compound & symmetry & case & method & remark & result & measured \\
\hline
GaAs & P6$_3$mc, no. 186 & on the lattice of InAs & DFT (r2SCAN) & - & Voigt–Reuss–Hill shear modulus 30.04 GPa; Young's modulus E in the Hill approximation 61.72 GPa; C11 60.65 GPa; C12 4.57 GPa; C13 -1.76 GPa; C33 72.66 GPa & unstrained GaAs (F-43m): Young's modulus = 118 GPa; unstrained GaAs (zincblende, F-43m): shear modulus = 48.8 GPa (isotropic polycrystal average) \\
LuSbAs & C2, no. 5 & - & PET-OMat-S (machine-learned potential) & - & Voigt–Reuss–Hill shear modulus 33.19 GPa; Young's modulus E in the Hill approximation 85.68 GPa & - \\
Cd6SSe4Te & P3m1 & - & PET-OMat-S (machine-learned potential) & - & Voigt–Reuss–Hill shear modulus 15.29 GPa; Young's modulus E in the Hill approximation 41.06 GPa; C11 67.98 GPa; C12 32.64 GPa; C13 28.90 GPa; C33 74.05 GPa & - \\
Sn$_3$ZnO$_4$ & Pmm2, no. 25 & - & MACE-MPA-0+D3(BJ) (machine-learned potential) & - & Voigt–Reuss–Hill shear modulus 16.89 GPa; Young's modulus E in the Hill approximation 44.65 GPa; ν$_H$ 0.322 & - \\
SnCuO2 & Pm & - & MACE-MPA-0 (machine-learned potential) & - & Voigt–Reuss–Hill shear modulus 32.92 GPa; Young's modulus E in the Hill approximation 86.76 GPa & - \\
zinc-blende ZnSe & F-43m & - & Stillinger-Weber (force field) & - & Voigt–Reuss–Hill shear modulus 26.91 GPa; Young's modulus E in the Hill approximation 70.59 GPa; C11 92.64 GPa; C12 47.46 GPa; C44 30.24 GPa; ν$_H$ 0.312 & shear modulus = 28.5 GPa (polycrystal), Young's modulus = 70.3 GPa (polycrystal, CVD material), C11 = 80.96 GPa (cubic, single crystal, 298 K), C12 = 48.8 GPa (298 K), C44 = 44.05 GPa (cubic, single crystal, 298 K, constant E), Poisson's ratio = 0.28 (sphalerite, CVD material) \\
B2 YAu & Pm$\bar{3}$m, no. 221 & - & PET-MAD-S 1.6 (machine-learned potential) & - & Voigt–Reuss–Hill shear modulus 30.44 GPa; Young's modulus E in the Hill approximation 80.90 GPa; C11 121.5 GPa; C12 57.43 GPa; C44 29.43 GPa; ν$_H$ 0.329 & - \\
In$_5$BN$_6$ & Cm, no. 8 & - & DFT-PBE & doubtful & Voigt–Reuss–Hill shear modulus 62.37 GPa; Young's modulus E in the Hill approximation 162.8 GPa; ν$_H$ 0.305; longitudinal sound velocity v$_l$ (polycrystalline) 5.770 km s⁻¹; isotropic aggregate V$_S$ 3.056 km s⁻¹; Debye characteristic temperature from elastic data 423.3 K & - \\
NaBiF4 & R-3m & - & PET-MAD-S 1.6+D3(BJ) (machine-learned potential) & - & Voigt–Reuss–Hill shear modulus 23.88 GPa; Young's modulus E in the Hill approximation 61.78 GPa; C11 117.7 GPa; C12 51.47 GPa; C13 31.97 GPa; C33 45.74 GPa & - \\
NiZnO$_2$ & P1, no. 1 & - & rigid-ion Morse (force field) & doubtful: it relaxed to a cell whose proportions differ from the given one's by over 8% & Voigt–Reuss–Hill shear modulus 49.26 GPa; Young's modulus E in the Hill approximation 134.0 GPa; maximum zone-centre phonon frequency ω$_{max}$ of the modelled cell 670.0 cm-1; ν$_H$ 0.360; longitudinal sound velocity v$_l$ (polycrystalline) 6.140 km s⁻¹; isotropic aggregate V$_S$ 2.873 km s⁻¹ & - \\
Ir4CoAl3 & P3m1 & - & PET-OMat-S (machine-learned potential) & - & Voigt–Reuss–Hill shear modulus 113.8 GPa; Young's modulus E in the Hill approximation 291.1 GPa; C11 385.8 GPa; C12 126.7 GPa; C13 133.5 GPa; C33 416.8 GPa & - \\
BaSr2Ti3O9 & P-3m1 & - & rigid-ion Morse (force field) & - & Voigt–Reuss–Hill shear modulus 92.46 GPa; Young's modulus E in the Hill approximation 234.0 GPa; C11 313.5 GPa; C12 104.8 GPa; C13 81.66 GPa; C33 335.0 GPa & - \\
Sr$_2$PbTiO$_6$ & P4/mmm, no. 123 & - & MACE-MPA-0 (machine-learned potential) & - & Voigt–Reuss–Hill shear modulus 73.83 GPa; Young's modulus E in the Hill approximation 186.4 GPa; C11 250.9 GPa; C12 70.75 GPa; C13 70.17 GPa; C33 254.8 GPa & - \\
SiGe & P63mc & started as P63mc & Tersoff (force field) & - & Voigt–Reuss–Hill shear modulus 56.22 GPa; Young's modulus E in the Hill approximation 138.6 GPa; C11 165.4 GPa; C12 53.77 GPa; C13 40.47 GPa; C33 176.2 GPa & - \\
Cs$_2$Ge$_2$Br$_3$I$_3$ & Cm, no. 8 & - & PET-OMat-S (machine-learned potential) & - & Voigt–Reuss–Hill shear modulus 4.51 GPa; Young's modulus E in the Hill approximation 11.41 GPa; ν$_H$ 0.264; longitudinal sound velocity v$_l$ (polycrystalline) 1.880 km s⁻¹; isotropic aggregate V$_S$ 1.065 km s⁻¹; Debye characteristic temperature from elastic data 100.6 K & - \\
ordered Ge$_{0.125}$Si$_{0.875}$ & P$\bar{4}$m2, no. 115 & - & GFN1-xTB (tight binding) & - & Voigt–Reuss–Hill shear modulus 44.73 GPa; Young's modulus E in the Hill approximation 113.8 GPa; C11 150.4 GPa; C12 38.24 GPa; C13 61.50 GPa & - \\
HgSiSb$_2$ & R3m, no. 160 & - & PET-OMAD-S (machine-learned potential) & - & Voigt–Reuss–Hill shear modulus 8.22 GPa; Young's modulus E in the Hill approximation 23.30 GPa; C11 55.59 GPa; C12 47.73 GPa; C13 35.41 GPa; C33 76.87 GPa & - \\
Ag$_3$Sb & Pm$\bar{3}$m, no. 221 & - & PET-MAD-S 1.6 (machine-learned potential) & - & Voigt–Reuss–Hill shear modulus 21.83 GPa; Young's modulus E in the Hill approximation 61.03 GPa; C11 129.3 GPa; C12 85.12 GPa; C44 21.64 GPa & - \\
Ag$_2$ZnSnTe$_4$ & Aem2, no. 39 & - & SevenNet-0 (machine-learned potential) & - & Voigt–Reuss–Hill shear modulus 6.84 GPa; Young's modulus E in the Hill approximation 19.24 GPa; maximum zone-centre phonon frequency ω$_{max}$ of the modelled cell 170.9 cm-1; energy relative to the ordered I$\bar{4}$ structure 36.06 meV atom⁻¹; ν$_H$ 0.407; longitudinal sound velocity v$_l$ (polycrystalline) 2.778 km s⁻¹ & - \\
Ti$_2$Nb$_5$ & C2/m, no. 12 & - & MACE-MPA-0 (machine-learned potential) & - & Voigt–Reuss–Hill shear modulus 19.78 GPa; Young's modulus E in the Hill approximation 56.61 GPa & - \\
B3 ZnO & - & - & PET-MAD-S 1.6 (machine-learned potential) & - & Voigt–Reuss–Hill shear modulus 39.08 GPa; Young's modulus E in the Hill approximation 107.7 GPa; C11 170.4 GPa; C12 135.3 GPa; C44 66.24 GPa & ZnO (P63mc): Young's modulus = 127 GPa; ZnO (wurtzite, P63mc): shear modulus = 45 GPa \\
Na$_2$Pt & P6$_3$/mmc, no. 194 & - & PET-OMat-S (machine-learned potential) & - & Voigt–Reuss–Hill shear modulus 10.65 GPa; Young's modulus E in the Hill approximation 28.46 GPa; C11 53.14 GPa; C12 34.67 GPa; C13 11.32 GPa; C33 47.14 GPa & - \\
Sc$_6$VTe$_2$ & P$\bar{6}$2m, no. 189 & - & MACE-MPA-0 (machine-learned potential) & - & Voigt–Reuss–Hill shear modulus 27.84 GPa; Young's modulus E in the Hill approximation 72.51 GPa; C11 89.01 GPa; C12 47.15 GPa; C13 47.96 GPa; C33 86.32 GPa & - \\
Al$_2$AsBi & P3m1, no. 156 & - & PET-OMat-S (machine-learned potential) & - & Voigt–Reuss–Hill shear modulus 24.18 GPa; Young's modulus E in the Hill approximation 62.06 GPa; C11 81.19 GPa; C12 32.08 GPa; C13 27.36 GPa; C33 93.92 GPa & - \\